DFT results

crystal, space group, case, method, remark, effective mass of electrons [mₑ], measured
BaCaTi2O6, "Imm2, no. 44", -, AM05, -, 0.91, -
MgCdZn2O4, "Amm2, no. 38", +1.6% uniaxial deformation along [010], DFT (r2SCAN), -, 0.23, -
PbSrTiZrO6, "F-43m, no. 216", -, DFT (PBE), doubtful, 0.65, -
theta-Al2O3, "C2/m, no. 12", +0.8% uniaxial deformation along [010], DFT-LDA, -, 0.39, -
Sc2LuAlO6, "P-6m2, no. 187", at 16 gigapascals, DFT-LDA, -, 0.53, -
kyanite (Al2SiO5), "P-1, no. 2", -, PBEsol+D3, -, 0.41, -
As2STe2, "R3m, no. 160", using the Sb2STe2 cell parameters, PBEsol+D3(BJ), -, 0.14, -
Ba3ZrHf2O9, P-3m1, -, DFT (PBEsol), -, 0.46, -
PF5, "P6_3/mmc, no. 194", "+4.5% shear, axes [1-100] and [0001]", GLLB-SC, -, 0.82, -
CdZn3S4, P3m1, "+3% biaxial strain in the (0001) plane, other dimensions held", DFT (PBEsol), -, 0.14, -
PbAl2HfO6, "P4/mmm, no. 123", -, DFT (r2SCAN), -, 0.56, -
alpha-HFeO2, -, -, DFT (PBE), -, 2.44, -
K3Ta2NbO9, "P4/mmm, no. 123", -, vdW-DF, -, 0.41, -
rock-salt ZnO, Fm-3m, +1.6% biaxial strain in the (001) plane, RPBE, -, 0.20, unstrained ZnO (P63mc): electron mass 0.26 m_e (average over directions if wurtzite)
ZnSnS2, "R3m, no. 160", -, AM05, -, 0.43, -
ZrSSe, C2/m, on the lattice of SnSSe, rev-vdW-DF2, doubtful, 0.62, -
Mg3Zn5O8, "Pm, no. 6", -, LAK, -, 0.29, -
Al4Se3S, "R3m, no. 160", -, PBE+D3(BJ), -, 0.45, -
In2AlN3, "P-3m1, no. 164", at 8 gigapascals, PW91, -, 0.16, -
Sr2HfTiO6, "I4/m, no. 87", -, DFT (r2SCAN), doubtful, 0.84, -
PbSnI6, R3, "-2.4% uniaxial strain along [11-20], other dimensions held", r2SCAN+D3(BJ), -, 0.80, -
Ga2B2N3As, "P-6m2, no. 187", using the Al2B2N3As cell parameters, DFT (r2SCAN), -, 0.19, -
antifluorite Li2Se, -, -, DFT (PBEsol), -, 0.37, -
CaBaHfZrO6, "Pm, no. 6", +1% uniaxial deformation along [100], DFT (PBEsol), -, 0.66, -
SrMgTi2O6, "I4mm, no. 107", -, DFT (PBEsol), doubtful, 0.81, -
Sn3N4, "P31c, no. 159", -, DFT (PBEsol), -, 0.09, -
SnGeN2, Ima2, "-2.25% biaxial strain in the (001) plane, other dimensions held", DFT-LDA, -, 0.26, -
LiSiNO, "Pca2_1, no. 29", -3.6% uniaxial deformation along [010], PBE+D3, -, 0.49, -
NaAgNb2O6, "R3, no. 146", -, DFT (PBE), doubtful, 0.93, -
ilmenite-type MnGeO3, R-3, -, DFT (PBEsol), -, 0.32, -
H2ZnSO5, "P-1, no. 2", (100) in-plane biaxial strain of -3.6%, DFT (r2SCAN), -, 0.48, -
Sc5InAlN7, Cm, -2.4% biaxial strain in the (001) plane, DFT (PBEsol), -, 0.42, -